PBE0-D3(BJ) gives the gas-phase reaction ZrCl3(OEt) → ZrCl2(OEt) + Cl (remark: not checked against measurements) a bond dissociation enthalpy at 298 K of 483.2 kJ/mol and a reaction entropy at 298 K and 1 bar of 149 J/(mol K).
r2SCAN-D4//PBE0-D3(BJ) predicts that the gas-phase reaction Ga(acac)3 → Ga(acac)2 + acac (acac: acetylacetonato) (remark: not checked against measurements; the program warned about an electronic state) has a bond dissociation enthalpy at 298 K of 370.9 kJ/mol.
r2SCAN-D4//PBE0-D3(BJ) gives the gas-phase reaction SbEtCl2 → SbCl2 + Et a bond dissociation enthalpy at 298 K of 212.6 kJ/mol.
r2SCAN-D4//PBE0-D3(BJ) predicts that the gas-phase reaction GeEt2 → GeEt + Et has a bond dissociation enthalpy at 298 K of 234.2 kJ/mol.
CCSD(T)//PBE0-D3(BJ) gives the gas-phase reaction HfCp2F2 → HfCp2F + F (remark: not checked against measurements) a bond dissociation enthalpy at 298 K of 609.9 kJ/mol.
r2SCAN-D4//PBE0-D3(BJ) predicts that the gas-phase reaction GeMe3(iPr) → GeMe3 + iPr has a bond dissociation enthalpy at 298 K of 276.3 kJ/mol.
ωB97M(2)//PBE0-D3(BJ) predicts that the gas-phase reaction SnH2Cl2 → SnHCl2 + H has a bond dissociation enthalpy at 298 K of 304.3 kJ/mol.
ωB97M-V//PBE0-D3(BJ) gives the gas-phase reaction Si(CF3)(OMe)3 → Si(OMe)3 + CF3 a bond dissociation enthalpy at 298 K of 404.9 kJ/mol, a reaction Gibbs energy, Δ_rG, at T = 298 K and p = 1 bar of 348 kJ/mol, a reaction Gibbs energy, Δ_rG, at T = 500 K and p = 1 bar of 309 kJ/mol and a reaction Gibbs energy, Δ_rG, at T = 700 K and p = 1 bar of 270 kJ/mol.
ωB97M(2)//PBE0-D3(BJ) predicts that the gas-phase reaction Ta(NtBu)Cl3 → Ta(NtBu)Cl2 + Cl has a bond dissociation enthalpy at 298 K of 476.7 kJ/mol.
PBE0-D3(BJ) gives the gas-phase reaction SrI2 → SrI + I (remark: not checked against measurements) a bond dissociation enthalpy at 298 K of 342.8 kJ/mol and a reaction entropy at 298 K and 1 bar of 114 J/(mol K).
CCSD(T)//PBE0-D3(BJ) predicts that the gas-phase reaction LaCl3(OH2) → LaCl3 + H2O (remark: not checked against measurements) has a bond dissociation enthalpy at 298 K of 95.8 kJ/mol.
CCSD(T)//PBE0-D3(BJ) gives the gas-phase reaction SnCp2 → SnCp + Cp (remark: not checked against measurements) a bond dissociation enthalpy at 298 K of 277.7 kJ/mol.
ωB97M-V//PBE0-D3(BJ) gives the gas-phase reaction ZrEt(OMe)3 → Zr(OMe)3 + Et (remark: not checked against measurements) a bond dissociation enthalpy at 298 K of 275.6 kJ/mol, a reaction Gibbs energy, Δ_rG, at T = 298 K and p = 1 bar of 219 kJ/mol, a reaction Gibbs energy, Δ_rG, at T = 500 K and p = 1 bar of 179 kJ/mol and a reaction Gibbs energy, Δ_rG, at T = 700 K and p = 1 bar of 139 kJ/mol.
CCSD(T)//PBE0-D3(BJ) predicts that the gas-phase reaction BMe(NH2)2 → BMe(NH2) + NH2 (remark: not checked against measurements) has a bond dissociation enthalpy at 298 K of 528.4 kJ/mol.
ωB97M(2)//PBE0-D3(BJ) predicts that the gas-phase reaction Cu(Me-amd) → Cu + Me-amd (Me-amd: N,N'-dimethylacetamidinato) (remark: not checked against measurements) has a bond dissociation enthalpy at 298 K of 272.9 kJ/mol.
CCSD(T)//PBE0-D3(BJ) predicts that the gas-phase reaction WF4Cl2 → WF3Cl2 + F has a bond dissociation enthalpy at 298 K of 421.9 kJ/mol.
PBE0-D3(BJ) predicts that the gas-phase reaction YCl2(OtBu) → YCl2 + OtBu (remark: not checked against measurements) has a bond dissociation enthalpy at 298 K of 480.7 kJ/mol and a reaction entropy at 298 K and 1 bar of 158 J/(mol K).
ωB97M-V//PBE0-D3(BJ) predicts that the gas-phase reaction RuCpEt(CO)2 → RuCp(CO)2 + Et (remark: not checked against measurements) has a bond dissociation enthalpy at 298 K of 218.6 kJ/mol, a reaction Gibbs energy, Δ_rG, at T = 298 K and p = 1 bar of 160 kJ/mol, a reaction Gibbs energy, Δ_rG, at T = 500 K and p = 1 bar of 119 kJ/mol and a reaction Gibbs energy, Δ_rG, at T = 700 K and p = 1 bar of 79 kJ/mol.
CCSD(T)//PBE0-D3(BJ) gives the gas-phase reaction SeHMe → SeMe + H a bond dissociation enthalpy at 298 K of 315.8 kJ/mol.
PBE0-D3(BJ) gives the gas-phase reaction Sb(SH)3 → Sb(SH)2 + SH (remark: not checked against measurements) a bond dissociation enthalpy at 298 K of 251.0 kJ/mol and a reaction entropy at 298 K and 1 bar of 148 J/(mol K).
ωB97M(2)//PBE0-D3(BJ) gives the gas-phase reaction Ru(chd)(CO)3 → Ru(CO)3 + chd (chd: 1,3-cyclohexadiene) (remark: not checked against measurements) a bond dissociation enthalpy at 298 K of 304.5 kJ/mol.
r2SCAN-D4//PBE0-D3(BJ) predicts that the gas-phase reaction TiCl3(OiPr) → TiCl3 + OiPr (remark: not checked against measurements) has a bond dissociation enthalpy at 298 K of 414.8 kJ/mol.
ωB97M-V//PBE0-D3(BJ) predicts that the gas-phase reaction Pb(NEt2)2 → Pb(NEt2) + NEt2 (remark: not checked against measurements) has a bond dissociation enthalpy at 298 K of 179.7 kJ/mol, a reaction Gibbs energy, Δ_rG, at T = 298 K and p = 1 bar of 121 kJ/mol, a reaction Gibbs energy, Δ_rG, at T = 500 K and p = 1 bar of 80 kJ/mol and a reaction Gibbs energy, Δ_rG, at T = 700 K and p = 1 bar of 38 kJ/mol.
ωB97M-V//PBE0-D3(BJ) predicts that the gas-phase reaction NiF → Ni + F (remark: unsure, as CCSD(T) disagrees; a ground state's spin is unsure; the program warned about an electronic state) has a bond dissociation enthalpy at 298 K of 417.1 kJ/mol, a reaction Gibbs energy, Δ_rG, at T = 298 K and p = 1 bar of 387 kJ/mol, a reaction Gibbs energy, Δ_rG, at T = 500 K and p = 1 bar of 365 kJ/mol and a reaction Gibbs energy, Δ_rG, at T = 700 K and p = 1 bar of 344 kJ/mol.
ωB97M(2)//PBE0-D3(BJ) gives the gas-phase reaction GeMe3(SMe) → GeMe3 + SMe (remark: not checked against measurements) a bond dissociation enthalpy at 298 K of 333.1 kJ/mol.
r2SCAN-D4//PBE0-D3(BJ) gives the gas-phase reaction SeMe(iPr) → SeMe + iPr a bond dissociation enthalpy at 298 K of 226.6 kJ/mol.
PBE0-D3(BJ) gives the gas-phase reaction GaH2(NEt2) → GaH2 + NEt2 (remark: not checked against measurements) a bond dissociation enthalpy at 298 K of 317.5 kJ/mol and a reaction entropy at 298 K and 1 bar of 174 J/(mol K).
CCSD(T)//PBE0-D3(BJ) predicts that the gas-phase reaction ZnCl2 → ZnCl + Cl has a bond dissociation enthalpy at 298 K of 431.9 kJ/mol.
ωB97M-V//PBE0-D3(BJ) gives the gas-phase reaction GeCl3I → GeCl2I + Cl a bond dissociation enthalpy at 298 K of 356.0 kJ/mol, a reaction Gibbs energy, Δ_rG, at T = 298 K and p = 1 bar of 311 kJ/mol, a reaction Gibbs energy, Δ_rG, at T = 500 K and p = 1 bar of 280 kJ/mol and a reaction Gibbs energy, Δ_rG, at T = 700 K and p = 1 bar of 250 kJ/mol.
ωB97M-V//PBE0-D3(BJ) predicts that the gas-phase reaction HfI → Hf + I (remark: not checked against measurements; spin-orbit coupling is treated only roughly) has a bond dissociation enthalpy at 298 K of 292.2 kJ/mol, a reaction Gibbs energy, Δ_rG, at T = 298 K and p = 1 bar of 265 kJ/mol, a reaction Gibbs energy, Δ_rG, at T = 500 K and p = 1 bar of 246 kJ/mol and a reaction Gibbs energy, Δ_rG, at T = 700 K and p = 1 bar of 227 kJ/mol.
ωB97M-V//PBE0-D3(BJ) predicts that the gas-phase reaction Mg(CF3)Cl → MgCl + CF3 (remark: not checked against measurements) has a bond dissociation enthalpy at 298 K of 282.0 kJ/mol, a reaction Gibbs energy, Δ_rG, at T = 298 K and p = 1 bar of 237 kJ/mol, a reaction Gibbs energy, Δ_rG, at T = 500 K and p = 1 bar of 205 kJ/mol and a reaction Gibbs energy, Δ_rG, at T = 700 K and p = 1 bar of 174 kJ/mol.
ωB97M(2)//PBE0-D3(BJ) gives the gas-phase reaction Rh(hfac)(chd) → Rh(hfac) + chd (chd: 1,3-cyclohexadiene, hfac: hexafluoroacetylacetonato) (remark: not checked against measurements; a ground state's spin is unsure) a bond dissociation enthalpy at 298 K of 358.1 kJ/mol.